Computed values

At the AM05 level, Sn substituting for Sb in Al3As2Sb (Imm2) (1 in 5) (remark: doubtful: it includes the strain energy of another functional's geometry) shows a substitution energy of 1.27 eV.
At the PBEsol level, the (100) Ti₂BC surface (#11) (film thickness 13.1 Å) shows an average nearest-neighbor distance of 2.002 angstrom, a z_max − z_min of the slab's atomic positions of 11.72 angstrom and a smallest interatomic separation of 1.770 angstrom.
At the Stillinger-Weber (force field) level, Cd₂HgS₂Se (#156) (remark: without LO-TO splitting) shows a maximum zone-center phonon frequency (no LO-TO splitting) of 359 cm⁻¹.
According to PBE+D3(BJ), antimony at the selenium position (SbSe) (site 1 of 3) in ordered GaSe₀.₇₅S₀.₂₅ (#156) (+2% biaxial strain in the (0001) plane, 1/12 doping) has a lattice constant a of 3.812 angstrom, a unit cell dimension c of 15.51 angstrom, a mean dopant–neighbour distance over the 3 closest atoms of 2.604 angstrom and a relative change in mean atomic volume of -0.237 %.
According to r²SCAN, the (100) ordered Sn₀.₆Ge₀.₄ surface (#127) (film thickness 4.0 Å) has an E_surf of 0.35 J m-2.
According to PBE+rVV10L, the (001) A15 Ta surface (film thickness 8.5 Å) has a work function of 3.83 eV. Experiment gives Ta (Im-3m) a work function of 4.15 eV (single crystal, (001) face).
According to MACE-MPA-0 (machine-learned potential), BaPbAlTaO6 (F-43m) has a V/N of 12.8 Å³/atom.
According to PET-OMat-S (machine-learned potential), the (001) Mn surface (#225) (film thickness 10.5 Å) has an E_surf of 2.52 J m-2.
According to PBEsol+D3, the (010) ordered Al₀.₅Ga₀.₅P₀.₅As₀.₅ surface (#26) (film thickness 6.8 Å) (remark: doubtful: it includes the strain energy of another functional's geometry) has an E_surf of 0.77 J m-2.
At the HSE06@PBE level, neutral niobium on the tantalum site (NbTa) in MgTaNbO₆ (#113) (36-atom host supercell) shows a computed maximum gap around the Fermi energy of 4.321 eV and a computed ε(lowest unoccupied) − ε(highest occupied) of 4.321 eV.
At the RPBE level, the (0001) hcp Ag surface (film thickness 14.1 Å) (remark: doubtful: it includes the strain energy of another functional's geometry) shows an E_surf of 0.57 J m-2. In the lab, Ag (Fm-3m) shows a mean surface energy of 1.14 J/m² (crystal-vapor).
According to HSE06, a sheet of CdBr2 has a VBM depth below vacuum of 8.09 eV.